Calculated properties

Crystal & Case & Method & Nearest-neighbor Pd-Sb distance (charge state +1) [Å] & Displacement of Pd from the lattice site in charge state +1 [Å] & Nearest-neighbor Pd-Sb distance (charge state -1) [Å] & Displacement of Pd from the lattice site in charge state -1 [Å] & Nearest-neighbor Pd-Sb distance (charge state -2) [Å] & Displacement of Pd from the lattice site in charge state -2 [Å] \\
\hline
cubic aluminium antimonide & palladium at the aluminum position ($\mathrm{Pd_{Al}}$) & DD-RSH-CAM & 2.58 & 0.22 & 2.57 & 0.02 & 2.59 & 0.02 \\